InP, (Se_P + C_P) complex, charge 0, atom: In with 1 C at 2.20 Å, 2 P at 2.58 Å and 1 Se at 2.80 Å, 2.2 Å from the defect by PBEsol ΔSCF on r2SCAN geometries (remark: such values missed their lab check, which had only other elements; one k-point can split like atoms by about 0.3 eV) → core-level In 3d binding-energy shift (relative to the perfect crystal) 0.03 eV